Simulation summary

Crystal, Case, Method, Remark, Result
a-GaZnO (Ga:Zn = 1:5), "O vacancy (charge +1; the missing O was bonded to 4 Zn; nearest metals Zn at 1.8 Å, Zn at 2.1 Å, Zn at 2.3 Å, Zn at 2.5 Å and Zn at 3.4 Å)", hybrid DFT (HSE06), not checked against measurements; a learned potential made the glass, energy of charge state q minus the mean energy of states q−1 and q+1 (q is never stable when positive) 0.53 eV
"loss of one F atom from adsorbed TiF₃ to the surface, forming TiF₂* and F*, on Al-terminated Al₃Ti(110)", -, RPBE//rev-vdW-DF2, this method puts whole depositions too far uphill, energy of reaction with all species adsorbed separately 0.40 eV
Cu(111) surface alloy with 25 at.% Ag in the outermost layer, -, DFT-PBEsol, the added element's arrangement is assumed, electron work function 4.89 eV
Nb on W's site beside N on S's site in free-standing monolayer 2H-WS2, -, rev-vdW-DF2, not checked against measurements, complex binding energy for neutral defects (positive = bound) 0.36 eV